{"compound": "NiVSe4", "space_group": "P2/m, #10", "method": "r2SCAN+rVV10", "exfoliation energy [meV/Å²]": 21.9, "exfoliation energy [meV/atom]": 75, "exfoliation energy from a better stacking [meV/Å²]": 23.5, "layer states at Fermi level [per eV per atom]": 0.28, "layer work function [eV]": 5.46}
{"compound": "CaSb2F12", "space_group": "P-1, #2", "method": "r2SCAN+rVV10", "exfoliation energy [meV/Å²]": 16.4, "exfoliation energy [meV/atom]": 28, "layer ionisation energy [eV]": 11.31}
{"compound": "YHBrCl", "space_group": "R3m, #160", "method": "r2SCAN+rVV10", "exfoliation energy [meV/Å²]": 13.2, "exfoliation energy [meV/atom]": 41, "layer step in vacuum level [eV]": 0.05, "layer thickness between outermost nuclei [Å]": 3.66, "layer strain when freed [%]": 0.0}
{"compound": "GeSb", "space_group": "P-3m1, #164", "method": "r2SCAN+rVV10", "exfoliation energy [meV/Å²]": 19.3, "exfoliation energy [meV/atom]": 72, "layer ionisation energy [eV]": 5.10}
{"compound": "Li2HfI6", "space_group": "R-3, #148", "method": "r2SCAN+rVV10", "exfoliation energy [meV/Å²]": 12.7, "exfoliation energy [meV/atom]": 63, "layer ionisation energy [eV]": 6.57}
{"compound": "BaSn2Cl6", "space_group": "C2/m, #12", "method": "r2SCAN+rVV10", "exfoliation energy [meV/Å²]": 17.7, "exfoliation energy [meV/atom]": 59, "exfoliation energy from a better stacking [meV/Å²]": 18.0}
{"compound": "InHfF5", "space_group": "Immm", "method": "r2SCAN+rVV10", "exfoliation energy [meV/Å²]": 16.8, "exfoliation energy [meV/atom]": 64, "exfoliation energy from a better stacking [meV/Å²]": 28.4}
{"compound": "PdSO3", "space_group": "P21/m, #11", "method": "r2SCAN+rVV10", "exfoliation energy [meV/Å²]": 15.6, "exfoliation energy [meV/atom]": 43, "layer ionisation energy [eV]": 6.39, "layer electron affinity [eV]": 4.74}
{"compound": "BSe", "space_group": "R-3m", "method": "r2SCAN+rVV10", "exfoliation energy [meV/Å²]": 17.7, "exfoliation energy [meV/atom]": 41, "layer ionisation energy [eV]": 5.91, "layer electron affinity [eV]": 2.66}
{"compound": "Mg3(TeO3)2Cl2", "space_group": "C2/m", "method": "r2SCAN+rVV10", "exfoliation energy [meV/Å²]": 14.9, "exfoliation energy [meV/atom]": 35, "layer ionisation energy [eV]": 6.85}
{"compound": "PtSbTe4", "space_group": "P2/m, #10", "method": "r2SCAN+rVV10", "exfoliation energy [meV/Å²]": 23.5, "exfoliation energy [meV/atom]": 116, "layer states at Fermi level [per eV per atom]": 0.37, "layer work function [eV]": 4.73, "layer thickness between outermost nuclei [Å]": 3.40}
{"compound": "ZrSnS4", "space_group": "Pmn21", "method": "r2SCAN+rVV10", "exfoliation energy [meV/Å²]": 16.3, "exfoliation energy [meV/atom]": 64, "layer ionisation energy [eV]": 6.93}
{"compound": "Co(C2H8N2)(C2O4)", "space_group": "P-1, #2", "method": "r2SCAN+rVV10", "exfoliation energy [meV/Å²]": 32.7, "exfoliation energy [meV/atom]": 67, "layer ionisation energy [eV]": 4.99, "layer electron affinity [eV]": 3.10}
{"compound": "Sn2TeSe6", "space_group": "C2/m, #12", "method": "r2SCAN+rVV10", "exfoliation energy [meV/Å²]": 17.4, "exfoliation energy [meV/atom]": 75, "layer ionisation energy [eV]": 5.81}
{"compound": "ThS2Cl2", "space_group": "C2/m, #12", "method": "r2SCAN+rVV10", "exfoliation energy [meV/Å²]": 12.4, "exfoliation energy [meV/atom]": 56, "layer ionisation energy [eV]": 6.48}
{"compound": "GeBSe4", "space_group": "I41/a", "method": "r2SCAN+rVV10", "exfoliation energy [meV/Å²]": 18.2, "exfoliation energy [meV/atom]": 71, "layer states at Fermi level [per eV per atom]": 0.45, "layer work function [eV]": 5.16, "layer thickness between outermost nuclei [Å]": 2.81}
{"compound": "Sn2VI6", "space_group": "C2/m, #12", "method": "r2SCAN+U+rVV10", "exfoliation energy [meV/Å²]": 11.6, "exfoliation energy [meV/atom]": 64, "exfoliation energy from a better stacking [meV/Å²]": 12.2}
{"compound": "TiSnS2", "space_group": "P3m1, #156", "method": "r2SCAN+rVV10", "exfoliation energy [meV/Å²]": 50.6, "exfoliation energy [meV/atom]": 125, "exfoliation energy from a better stacking [meV/Å²]": 57.9, "layer states at Fermi level [per eV per atom]": 0.64, "layer step in vacuum level [eV]": 2.18}
{"compound": "CuTiPS5", "space_group": "P-1, #2", "method": "r2SCAN+rVV10", "exfoliation energy [meV/Å²]": 15.6, "exfoliation energy [meV/atom]": 50, "layer ionisation energy [eV]": 6.01, "layer electron affinity [eV]": 5.24, "layer thickness between outermost nuclei [Å]": 5.49}
{"compound": "Pu3Br7F", "space_group": "Cm, #8", "method": "r2SCAN+rVV10", "exfoliation energy [meV/Å²]": 9.3, "exfoliation energy [meV/atom]": 51, "exfoliation energy from a better stacking [meV/Å²]": 10.9, "layer step in vacuum level [eV]": 0.23}
{"compound": "InSiTe3", "space_group": "C2/m, #12", "method": "r2SCAN+rVV10", "exfoliation energy [meV/Å²]": 16.0, "exfoliation energy [meV/atom]": 69, "exfoliation energy from a better stacking [meV/Å²]": 16.9}
{"compound": "C9H4N2O4Pb", "space_group": "P21/c, #14", "method": "r2SCAN+rVV10", "exfoliation energy [meV/Å²]": 43.1, "exfoliation energy [meV/atom]": 34, "exfoliation energy without relaxing the layer [meV/Å²]": 52.5}
{"compound": "AgGaP2Se6", "space_group": "P-31c, #163", "method": "r2SCAN+rVV10", "exfoliation energy [meV/Å²]": 17.1, "exfoliation energy [meV/atom]": 60, "layer ionisation energy [eV]": 5.65, "layer electron affinity [eV]": 4.34}
{"compound": "Li2MoBr6", "space_group": "R-3, #148", "method": "r2SCAN+U+rVV10", "exfoliation energy [meV/Å²]": 13.3, "exfoliation energy [meV/atom]": 56, "layer ionisation energy [eV]": 7.27, "layer electron affinity [eV]": 6.40}